First-principles data

Compound; Space group; System; Theory; Remark; Result
O vacancy with 2 added H atoms near the monoclinic HfO₂(001)/amorphous SiO₂ interface; -; 0.2 Å from interface 1 in m-HfO₂; HISS; "one site in one model; the defect moves or rebonds away from this site; the passivant doesn't stay bonded at the defect; not checked against measurements"; "binding energy (positive if bound) relative to 2 free H atoms (Fermi level at the VBM of monoclinic HfO2) 11.22 eV; binding energy (positive if bound) relative to 2 free H atoms (Fermi level at mid-gap of monoclinic HfO2) 4.71 eV"
4H-SiC:Se (P63mc, [Se] = 3.0×10²¹ cm⁻³, 6.25% of Si sites); -; periodic array of neutral dopants, site beside 4 C (quasi-cubic), at the undoped r2SCAN lattice, second-lowest competing form, moved to the site beside 4 C (hexagonal), site symmetry 3m; DFT-r2SCAN; not checked against measurements; "energy relative to the preferred form with site symmetry m 0.34 eV; average first-shell distance around selenium 2.077 Å; shortest Se nearest-neighbor distance 2.026 Å; max. Se NN distance 2.229 Å; displacement of the Se atom from its ideal lattice site 0.06 Å"
the reaction CH3CH2OH* → CH3CHOH* + H* on Ru(0001) precovered with 2.5 acac per nm²; -; 1.59 nm² cell, acac: acetylacetonate; r2SCAN+rVV10//rev-vdW-DF2; "the same calculation in rev-vdW-DF2 missed its lab check on clean surfaces' barriers; any barrier to entering the layer is left out"; apparent activation energy relative to the gas-phase reactant -0.21 eV
amorphous In-Zn oxide (In:Zn = 1:5); -; Zn atom (bonded to 3 O at 1.86 to 1.94 Å), defect-free, quenched sample 6; HSE06 on r2SCAN geometries; "such values missed their lab check; a learned potential made the glass"; ⁶⁷Zn quadrupolar coupling constant C_Q 51.6 MHz
aqueous-phase acid hydrolysis by H₃O⁺ of the Si–O linkage in zirconium silicate modeled as the cluster SiF₃-OZr(OH)₃; -; 3 additional explicit H₂O, etchant at 1 mol L⁻¹, associative reaction path; ωB97M-V/SMD//B3LYP-D4; "this method missed its lab check; includes the metal's uptake of water; the metal may hold too few waters; forms with a further bridge, which can be much lower, were left out"; Gibbs free energy change from the separated reactants to the product complex at 25 °C -38.4 kJ/mol
Au; Fm-3m, no. 225; freestanding (111) thin film (t = 0.71 nm), 3 layers of atoms, upper face decorated with ordered chlorine adatoms (6.8 nm⁻²), J ∥ [10-1], T = 300 K; PBEsol + non-self-consistent spin-orbit coupling on rescaled r2SCAN geometries; "not checked against measurements; the adsorbed atoms are so close that they probably repel and overlap"; "conductance per unit width in the ballistic limit (Fermi energy shifted by -0.2 eV) 5.72 G₀/nm; conductance per unit width in the ballistic limit (Fermi energy shifted by -0.1 eV) 6.26 G₀/nm; conductance per unit width in the ballistic limit (Fermi energy shifted by +0.1 eV) 5.62 G₀/nm; conductance per unit width in the ballistic limit (Fermi energy shifted by +0.2 eV) 5.79 G₀/nm"
amorphous Ga-Zn oxide (Ga:Zn = 1:5); -; "O atom (bonded to 4 Zn; 2.92 Å from the defect) at an O vacancy holding two H (charge +2; as one H on metal and a hydroxyl; the missing O was bonded to 4 Zn; nearest metals Zn at 1.9 Å, Zn at 1.9 Å, Zn at 2.3 Å, Zn at 2.9 Å and Zn at 3.1 Å)"; LAK on r2SCAN geometries; "such values missed their lab check; a learned potential made the glass"; ¹⁷O quadrupolar coupling constant C_Q -2.00 MHz
amorphous oxide of Ga and Zn in the atomic ratio 5:1; -; "O atom (bonded to 3 Ga; 2.71 Å from the defect) at an O vacancy holding two H (charge 0; as two H on metals; the missing O was bonded to 3 Ga; nearest metals Ga at 1.7 Å, Ga at 1.9 Å, Ga at 2.0 Å, Ga at 3.2 Å and Zn at 3.2 Å)"; LAK on r2SCAN geometries; "such values missed their lab check; a learned potential made the glass; includes a lasting rearrangement of the glass"; ¹⁷O quadrupolar coupling constant C_Q 5.27 MHz
H/Ge(001)-(2×1), H-covered everywhere but the reaction site; -; reaction CH3* + H* → CH4(g) (recombinative desorption) at neighbouring atoms of two dimers in one row (Ge-CH3 and Sn-H), periodic surface cell, 2.56 nm²; RPBE//r2SCAN+rVV10; r2SCAN+rVV10 missed its lab check on barriers; "activation barrier 2.01 eV; activation energy of the reverse reaction starting from the adsorbed products 1.77 eV"
atomic H adsorbed on Si-terminated Mo3Si(110) precovered with 3.7 PF3 per nm²; -; 1.35 nm² cell; rev-vdW-DF2; -; d_min(H–Mo), adsorbate H to surface Mo 1.72 Å
amorphous In-Ga-Zn oxide (In:Ga:Zn = 2:1:3); -; "O atom (bonded to 2 In and 2 Zn; 3.46 Å from the defect) at an O vacancy (charge 0; the missing O was bonded to 2 In, 1 Ga and 1 Zn; nearest metals In at 1.7 Å, Zn at 1.9 Å, Ga at 2.1 Å, In at 2.7 Å and Zn at 3.7 Å)"; DFT-r2SCAN; "such values missed their lab check; a learned potential made the glass"; "¹⁷O quadrupolar coupling constant C_Q 3.21 MHz; electric field gradient asymmetry parameter 0.16"
clean cation-polar (A) InP(111)-2×2 surface; -; "reaction H2S(g) → SH* + H* (dissociative adsorption; SH goes to the In atom and H to the P atom) at two bonded surface atoms (bare In and bare P), periodic surface cell, 1.80 nm²"; HSE06-D3(BJ)//r2SCAN+rVV10; r2SCAN+rVV10 missed its lab check on barriers; "activation energy from the adsorbed state 0.49 eV; ETS relative to separated reactants 0.01 eV; Ea,rev 1.09 eV"
amorphous TiO2; -; reaction Ti-O + HCl → Ti-Cl + H-O of one molecule with one Ti-O bond, at one 1.92 Å bond picked for a low transition state, with the attacked Ti bonded to 5 O, and the leaving O to 3 Ti at angles of 101° and 131° to the bond; PBE0-D3(BJ) on r2SCAN+rVV10 geometries; "not checked against measurements; a learned potential made the glass; the search is unsure in glasses with a metal"; encounter complex energy relative to the infinitely separated molecule and glass 0.25 eV
10-cation-layer free-standing (110) slab of NaCl-type GaN (Fm-3m); -; 2×2 supercell, 3 H₂O adsorbed on each surface per 50 Å² cell; one-shot HSE06 on r2SCAN+rVV10 orbitals and geometries; not checked against measurements; bulk energy of the source polymorph relative to wurtzite (P63mc) 971.7 meV per cation
W on the Si site at the (011) twin boundary in MnP-type NiSi; -; 1.51 at/nm² of solute; r2SCAN + Landauer transport; "this method missed its lab check on pure metals' clean boundaries; the solute changed the boundary's structure; may not be converged"; "solute-induced increase in specific grain boundary resistance 0.18 fΩ m²; Sharvin-corrected specific resistance 2.01 fΩ m²; average electron reflection coefficient 53.2 %; Landauer conductance per unit area 0.2638 ×10¹⁵ S/m²"
amorphous oxide of In and Zn in the atomic ratio 2:1; -; "O atom (bonded to 4 In; 3.53 Å from the defect) at an O vacancy (charge +2; the missing O was bonded to 2 In and 2 Zn; nearest metals Zn at 2.0 Å, In at 2.2 Å, Zn at 2.3 Å, In at 2.4 Å and In at 3.6 Å)"; DFT-r2SCAN; "such values missed their lab check; a learned potential made the glass; includes a lasting rearrangement of the glass"; "¹⁷O quadrupolar coupling constant C_Q 1.81 MHz; electric field gradient asymmetry parameter 0.85"
the gas-phase abstraction Rh(MeCp)(chd) + Br → Rh(cyclo[C(CH2)CHCHCHCH])(chd) + HBr; -; chd: 1,3-cyclohexadiene; ωB97X-D3(BJ); -; "C–H bond distance (reacting bond, first reactant) 1.10 Å; C-H Mayer BO (reacting bond, reactant 1) 0.96; Hirshfeld atomic charge on rhodium in reactant 1 0.33 e; Hirshfeld charge of the reaction-site C atom in the first reactant -0.11 e"
TaN; P-6m2, no. 187; La diffusion by exchange with a vacancy, replacing tantalum, with a tantalum-site vacancy as its partner; DFT-r2SCAN; a structure wasn't relaxed in its final electronic state; "Bader charge on La at the saddle point 1.44 e; La magnetic moment at the saddle point 0.03 μB; defect relaxation volume in the saddle-point configuration 9.8 Å3; shortest La-N interatomic distance at the saddle point 2.32 Å; shortest La-Ta interatomic distance at the saddle point 2.90 Å"
amorphous In-Zn oxide (In:Zn = 5:1); -; "O atom (bonded to 3 In and 1 Zn; 3.04 Å from the defect) at an O vacancy (charge 0; the missing O was bonded to 1 In and 2 Zn; nearest metals Zn at 1.6 Å, Zn at 1.6 Å, In at 1.8 Å, In at 3.1 Å and In at 3.6 Å)"; DFT-r2SCAN; "such values missed their lab check; a learned potential made the glass"; "¹⁷O quadrupolar coupling constant C_Q -2.61 MHz; electric field gradient asymmetry parameter 0.42"
NH-covered Rh(100); -; cell cross-section 1.16 nm^2; r2SCAN+rVV10//rev-vdW-DF2; lies above a mixture of thinner and denser layers in rev-vdW-DF2; average formation energy per adsorbate at a coverage of 8.6 nm⁻², relative to gas-phase NH₃ and H₂ 0.00 eV
surface reaction CH₂CHC(ads) + O(ads) → CHCHC(ads) + OH(ads) on Pt(111); -; -; harmonic transition-state theory on rev-vdW-DF2; this method missed its lab check on barriers; "log10 of the forward reaction rate per site in s⁻¹ at unit coverages and 200 °C -0.1; log10 of the forward reaction rate per site in s⁻¹ at unit coverages and 300 °C 2.2; log10 of the forward reaction rate per site in s⁻¹ at unit coverages and 400 °C 3.8; log10 of the reverse reaction rate per site in s⁻¹ at unit coverages and 300 °C 5.2"
low-cristobalite SiO₂(101) carrying 4.9 single (Q³) SiOH groups per 100 Å²; -; "reaction O-SiI3* + H2O → O-SiI2(OH)* + HI (co-reactant's ligand exchange; following O-H* + SiI4 → O-SiI3* + HI; the grafted Si is bonded to one O of the surface), slab area 1.63 nm² per cell"; HSE06-D3(BJ)//r2SCAN+rVV10 with a CCSD(T) cluster correction; r2SCAN+rVV10 missed its lab check on barriers; "activation energy from the adsorbed state 1.05 eV; TS energy relative to isolated reactants 0.34 eV; Ea,rev (from adsorbed products) 1.25 eV"
Si; Fd-3m, no. 227; Ca interstitial at the 90° Shockley partial dislocation, Burgers vector 1/6⟨112⟩, line along ⟨110⟩, glide plane (111), core structure: glide set, with the double-period reconstruction, one defect per 15.4 Å of line; DFT-r2SCAN; this method missed its lab check; "dislocation binding energy of the defect with charge +2, positive if attractive 2.08 eV; dislocation binding energy of the defect with charge +1, positive if attractive 2.13 eV"
an extra Y atom in amorphous TiN; -; relaxed from the largest voids, mean over sites; DFT-r2SCAN; "this method missed its lab check; a learned potential made the glass; an estimate, as the glass settled further at some sites; single hops understate the barrier to diffusion"; solution energy at the saddle point of the lowest-barrier hop, relative to bulk Y 1.86 eV
a 6-layer stack of WSe2 in AbA BcB CaC BcB CaC AbA stacking; -; sites lettered from the bottom, anions in capitals; HSE06 on r2SCAN+rVV10 geometries; not checked against measurements; "⟨φ⟩_2 − ⟨φ⟩_1 (layer averages of the electrostatic potential at the atoms, numbered from the lowest layer) -37.3 mV; ⟨φ⟩_3 − ⟨φ⟩_2 (layer averages of the electrostatic potential at the atoms, numbered from the lowest layer) -44.9 mV; ⟨φ⟩_4 − ⟨φ⟩_3 (layer averages of the electrostatic potential at the atoms, numbered from the lowest layer) 44.3 mV; ⟨φ⟩_5 − ⟨φ⟩_4 (layer averages of the electrostatic potential at the atoms, numbered from the lowest layer) -45.6 mV; ⟨φ⟩_6 − ⟨φ⟩_5 (layer averages of the electrostatic potential at the atoms, numbered from the lowest layer) -52.5 mV"
amorphous 1:3:6 indium-gallium-zinc oxide; -; "O atom (bonded to 1 Ga and 3 Zn; 2.88 Å from the defect) at an O vacancy (charge +2; the missing O was bonded to 1 Ga and 3 Zn; nearest metals Zn at 2.3 Å, Zn at 2.5 Å, Zn at 2.6 Å, Ga at 2.8 Å and Zn at 3.2 Å)"; HSE06 on r2SCAN geometries; "such values missed their lab check; a learned potential made the glass; includes a lasting rearrangement of the glass"; ¹⁷O quadrupolar coupling constant C_Q -1.30 MHz
formation of [Ag(C₂H₇NO)₂]⁺ from [Ag(C₂H₇NO)(H₂O)]⁺ and C₂H₇NO in aqueous solution with release of H₂O; -; ligand, in any protonation state: ethanolamine; ωB97M-V/C-PCM//B3LYP-D4 with no outer waters; the same calculation in ωB97M-V/SMD missed its lab check; log₁₀ K_bind (25 °C) 6.6
short-circuited TaC(001)/Hf₀.₅Zr₀.₅O₂(001)/TaC(001) heterostructure with Hf₀.₅Zr₀.₅O₂ in the polar orthorhombic phase (Pca2_1); -; 8 cation planes thick, ordered alloy, rock-salt TaC strained to fit the film, abrupt single-domain model, polarization counted from cubic fluorite, at the interface that the polarization points away from; r2SCAN+rVV10; "not checked against measurements; the electrode is strained by up to 5.3%; the film reconstructed here"; "d(outermost film cations–first electrode plane) 2.67 Å; rumpling of the electrode's first atomic plane 0.13 Å; area-normalized Bader charge of the adjacent half-electrode 1.59 e/nm²; average Bader charge of the film's outermost O atoms -1.34 e; maximum height of the film's O atoms above its outermost cation plane 0.66 Å"
Al(CH₃)₂ adsorbed on the mixed aluminum/scandium-terminated (111) face of Al₃Sc already covered with 4.3 N(CH₃)₂ species per square nanometer; -; cell cross-section 1.16 nm^2; RPBE//rev-vdW-DF2; the same calculation in rev-vdW-DF2 missed its lab check on clean surfaces; "energy of formation from Al(s), CH₄(g) and H₂(g) 1.64 eV; ΔΔE_ads vs. clean surface (positive = weaker binding) 0.73 eV"
Al(C₂H₅)₃ on Al/Co-terminated CoAl(110) in the presence of preadsorbed chlorine (4.4 × 10¹⁴ atoms/cm²); -; cell cross-section 0.91 nm^2; optB88-vdW//rev-vdW-DF2; "the same calculation in rev-vdW-DF2 missed its lab check on clean surfaces; the layer rearranges into a higher form than its reference, and a lower one may exist; an adsorbed state may be short-lived; it may split as it lands"; "adsorption energy ΔE_ads (exothermic negative) -1.08 eV; ΔΔE_ads vs. clean surface (positive = weaker binding) 0.60 eV"
F⁻-induced Sc–N bond scission in the ScN model cluster Sc(OH)F(H₂O)-NHSc(OH)₂(H₂O) in water; -; explicit solvation by 3 further H2O, 1 mol dm⁻³ etchant, mechanism in which the metal first coordinates the new ligand; PBE0-D3(BJ)/SMD//B3LYP-D4; "this method missed its lab check; the metal has fewer neighbors than in many solids, so may react far more easily than its film; the metal may hold too few waters; ωB97M-V's barriers on metals are below measured ones; forms with a further bridge, which can be much lower, were left out"; "Gibbs free energy barrier at 25 °C (largest rise from the reactants or any preceding minimum) 51.2 kJ/mol; log₁₀(k_TST/s⁻¹) per bond (25 °C, [etchant] = 1 M) 3.8"
interstitial H in amorphous In-Ga-Sn oxide (In:Ga:Sn = 4:1:1); -; 155-atom sample no. 5; DFT-r2SCAN; "a learned potential made the glass; not checked against measurements; the RPA puts such levels lower in energy"; charge transition level ε(+1/-1) below the CBM using the lowest-energy site of each charge state (-1 state restricted to the hydride) -1.63 eV